First-principles data

formula	space group	functional	ρ [g/cm3]	ΔE vs. competing phases [meV per atom]	cohesion energy [eV/atom]
Ca8Si19O40F12	P1, no. 1	DFT (r2SCAN)	2.65	52	6.19